Simulation summary

BLYP run on PbTlBr3 [#63], substitutional Se on the Br site (2-fold site), 1 out of 18 finished: net spin moment of the cell = 1 μB, largest spin moment on one atom = 0.796 μB
N12 run on In4CaSr2O9 [#155] finished: volume = 14 Å³/atom
DD-PBE0 run on Sc4C3 [I-43d] finished: calculated widest gap near the Fermi level = 0.651 eV, calculated gap between filled and empty levels = 0.651 eV
PBEsol run on W2Rh3Zn [P4/mmm], (110) surface, 5.9 Å film finished: density of states within about 0.2 eV of the Fermi level = 0.829 states/eV per atom